DFT results

crystal	symmetry	theory	computed band-gap energy [eV]
BrH₂ISr₂	P4mm	HSE06	4.5
AgF₆Li₂	P4₂/mnm	HSE06	2.1
AuMg₄PtRh₂	R3̄m	r²SCAN	0.0
Zr2AuZn2	P4/mbm	r²SCAN	0.0